DFT results

compound  space group  system  method  remark  result
Cu2Al3  P-3m1  Re substitutional on Al (6-fold site), 1-in-18 replacement  HSE12s  -  N(E) within ~0.4 eV of EF 0.249 states/eV per atom
PtAgF4  Fmmm  Cd substituting for Ag, 1 in 4  rMS-RPBEl  -  N(E) within ~0.4 eV of EF 0.912 states/eV per atom
BaBi4O6Br2  I4/mmm  -  rVV10  doubtful  N(E) within ~0.4 eV of EF 0.215 states/eV per atom
ZrV6Sn4  C2/m  neutral vanadium-on-Sn antisite defect (10-fold site), 33 atoms per supercell  hybrid DFT (HSE06)  -  N(E) within ~0.4 eV of EF 0.408 states/eV per atom
TaNb7N5  Amm2  neutral Nb vacancy defect (site 3 of 4), 26 atoms per supercell  r2SCAN+SOC  -  N(E) within ~0.4 eV of EF 0.460 states/eV per atom
D0c Pt3Al  -  W substitutional on Pt (site 1 of 2), W doping level: 4.17%  r2SCAN+SOC  doubtful: this method may have relaxed the cell to another structure than the given one  N(E) within ~0.4 eV of EF 0.498 states/eV per atom
NbCrP  P31m  -  v2-sregTM  -  N(E) within ~0.4 eV of EF 0.763 states/eV per atom; largest atomic spin magnetic moment 0.002 Bohr magnetons
Zr5SnSb2  C2/c  Zn substitutional on Sn, 1-in-4 replacement  DFT (r2SCAN)  -  N(E) within ~0.4 eV of EF 0.687 states/eV per atom
TiRuAl5  P4/mmm  Au substituting for Ru, 1 in 4  DFT (r2SCAN)  -  N(E) within ~0.4 eV of EF 0.395 states/eV per atom
Sr2NbO4  I4/mmm  Zr substitutional on Nb, 1-in-5 replacement  r2SCAN+rVV10  -  N(E) within ~0.4 eV of EF 0.295 states/eV per atom
corundum-type dititanium trioxide  R-3c  -  LAK  -  N(E) within ~0.4 eV of EF 0.520 states/eV per atom
NiSbAs  Pmn21  -  DFT (r2SCAN)  -  N(E) within ~0.4 eV of EF 0.375 states/eV per atom
Ti2AlC MAX phase  -  Mo substitutional on Al, 1-in-8 replacement  DFT (r2SCAN)  -  N(E) within ~0.4 eV of EF 0.514 states/eV per atom
TaWAl6  Cmmm  -  DFT (r2SCAN)  -  N(E) within ~0.4 eV of EF 0.348 states/eV per atom; energy relative to the composition-weighted average of TaAl3 and WAl3 in their I4/mmm forms -4.841 meV/atom
Ba2NiBiO6  Fm-3m  -  DFT (r2SCAN)  doubtful  N(E) within ~0.4 eV of EF 0.175 states/eV per atom
A15 wolfram  -  Ti at a substitutional site (14-fold site), Ti doping level: 6.25%  rSCAN  -  N(E) within ~0.4 eV of EF 0.497 states/eV per atom
W4Mo3  R3m  neutral W vacancy defect (next to 1 Mo and 7 W), 28 atoms per supercell  hybrid DFT (HSE06)  -  N(E) within ~0.4 eV of EF 0.410 states/eV per atom
Ni6Co2CuIn6  R-3  -  DFT (PBEsol)  -  N(E) within ~0.4 eV of EF 0.901 states/eV per atom; near-EF spin polarization -43.31 %; largest atomic spin magnetic moment 1.791 Bohr magnetons; energy relative to the composition-weighted average of Ni2CuIn2 and Ni2CoIn2 in their P-3m1 forms -2.630 meV/atom
Ti3AgCu4  Pmm2  -  AM05  -  N(E) within ~0.4 eV of EF 0.815 states/eV per atom
Sr4Pd4Au4As4Bi3Sb  I4mm  -  v2-sregTM  -  N(E) within ~0.4 eV of EF 0.433 states/eV per atom
ZrTaSe2Te2  P-3m1  neutral Ta-on-Te antisite defect, 24 atoms per supercell  HSE06+D3(BJ)  -  N(E) within ~0.4 eV of EF 0.348 states/eV per atom
Mn3Co4Si  I4/mmm  Ni substitutional on Mn (site 1 of 2), 1-in-12 replacement  DFT (PBEsol)  -  N(E) within ~0.4 eV of EF 0.671 states/eV per atom; near-EF spin polarization 53.40 %; M_tot per cell 50.08 Bohr magnetons; largest atomic spin magnetic moment 2.833 Bohr magnetons
Hf6PdIn2  P-62m  -  BEEF-vdW  -  N(E) within ~0.4 eV of EF 0.963 states/eV per atom
B11 TiAu  P4/nmm  Na substituting for Ti, 5% Na  DFT (PBEsol)  -  N(E) within ~0.4 eV of EF 0.697 states/eV per atom
CuS  F-43m  -  M11-L  -  N(E) within ~0.4 eV of EF 0.765 states/eV per atom
Y2Pt3CuGa4  P-4m2  -  HSE12s  -  N(E) within ~0.4 eV of EF 0.442 states/eV per atom
NbCo4Al5  P4/mmm  neutral Nb vacancy defect, 40 atoms per supercell  DFT (r2SCAN)  -  N(E) within ~0.4 eV of EF 0.439 states/eV per atom
Pt3SSe3Te2  Cm  Br substituting for Te (site 2 of 2), 1 in 12  HSE06+D3(BJ)  -  N(E) within ~0.4 eV of EF 0.230 states/eV per atom
Ti3WAl2  P4/mmm  neutral He interstitial, 24 atoms per supercell  r2SCAN+D3(BJ)-ATM  -  N(E) within ~0.4 eV of EF 0.643 states/eV per atom
Ga3AlN3As  Cm  Si substitutional on Ga (next to 4 N), Si doping level: 8.33%  hybrid DFT (HSE06)  -  N(E) within ~0.4 eV of EF 0.069 states/eV per atom
BaSr3Si8  P-3m1  -  DFT (PBEsol)  -  N(E) within ~0.4 eV of EF 0.266 states/eV per atom; GH 38.27 GPa; polycrystalline Young's modulus (Hill) 94.33 GPa; single-crystal elastic constant C11 132.8 GPa; single-crystal elastic constant C12 44.77 GPa; single-crystal elastic constant C13 32.89 GPa
Ti2TaMoPt4Al8  Fmm2  -  DFT (PBEsol)  -  N(E) within ~0.4 eV of EF 0.707 states/eV per atom; maximum phonon frequency at Γ (simulation cell) 347.3 cm-1; energy relative to the composition-weighted average of TiMoPt2Al4 and TiTaPt2Al4 in their Pmm2 forms 0.295 meV/atom